We ran r2SCAN+rVV10 on Ba2Bi3O12SnSr2 [No. 148] and found that its E_form is -2.2 eV per atom. We ran r2SCAN+rVV10 on SSb2Se2 [No. 62] and found that its E_form is -0.3 eV per atom. We ran DFT (r2SCAN) on Ag2HgSiTe4 [No. 7] and found that its E_form is -0.1 eV per atom. When the magnesium mercury telluride Mg2HgTe3 [No. 169] is calculated with DFT (r2SCAN), the E_form is -0.8 eV per atom. We ran DFT (r2SCAN) on GeRuS4Sn2 [No. 9] and found that its E_form is -0.4 eV per atom. When the lithium nickel oxide LiNi4O5 [No. 12] is calculated with DFT (r2SCAN), the E_form is -1.3 eV per atom. We ran r2SCAN+U on O8RbScTiV2 [No. 8] and found that its E_form is -2.9 eV per atom. We ran DFT (r2SCAN) on the scandium hafnium nitride Sc4HfN5 [No. 87] and found that its E_form is -2.2 eV per atom. When the Ru-In-Ga compound RuInGa2 [No. 113] is calculated with r2SCAN+rVV10, the E_form is -0.3 eV per atom. We ran DFT (r2SCAN) on Ca5MgN8O2Zn8 [No. 166] and found that its E_form is -0.9 eV per atom. We ran DFT (r2SCAN) on B4CN2 [No. 74] and found that its E_form is -0.6 eV per atom. We ran DFT (r2SCAN) on the titanium iron antimonide Ti4FeSb2 [No. 140] and found that its E_form is -0.5 eV per atom. When the cesium lithium hafnium oxide Cs2Li2HfO4 [No. 12] is calculated with hybrid DFT (HSE06), the E_form is -2.3 eV per atom. We ran DFT (r2SCAN) on the Rb-K-Ba-Cu compound RbKBaCu [No. 164] and found that its E_form is 0.0 eV per atom. When CoGeNb2O8 [No. 12] is calculated with r2SCAN+U, the E_form is -2.4 eV per atom. When LaNiAsO6 [P-6c2] is calculated with DFT (r2SCAN), the E_form is -2.0 eV per atom. We ran DFT (r2SCAN) on the indium fluoride InF3 [No. 62] and found that its E_form is -2.8 eV per atom. Experimentally, InF3 (R-3c) has a formation enthalpy of -1189 kJ/mol. When the Mg-Rh-Zn compound MgRh3Zn2 [No. 164] is calculated with DFT (PBEsol), the E_form is -0.4 eV per atom. We ran r2SCAN+rVV10 on the barium thorium telluride Ba10ThTe24 [No. 89] and found that its E_form is -1.3 eV per atom. We ran DFT (r2SCAN) on the Hf-Co-Cu-Sn compound Hf2CoCuSn2 [No. 115] and found that its E_form is -0.4 eV per atom. When the Pd-Au compound Pd3Au4 [No. 12] is calculated with DFT (r2SCAN), the E_form is -0.1 eV per atom. When BO9Ta3 [No. 74] is calculated with hybrid DFT (HSE06), the E_form is -2.8 eV per atom. We ran DFT (r2SCAN) on the strontium vanadium oxide SrV2O4 [No. 14] and found that its E_form is -2.8 eV per atom. We ran hybrid DFT (HSE06) on B4O12Si3 [No. 220] and found that its E_form is -2.7 eV per atom.